Computed values

formula; space group; method; remark; energy relative to the P63mc phase [meV atom⁻¹]
InSeBr; P3m1; PBEsol+D3(BJ); doubtful: it includes the strain energy of another functional's geometry; 0.46
hexagonal GaNiAgSc; No. 187; HSEsol; doubtful: it includes the strain energy of another functional's geometry; 9.32
trigonal silicon carbide (SiC); No. 156; r²SCAN-L; -; 1.04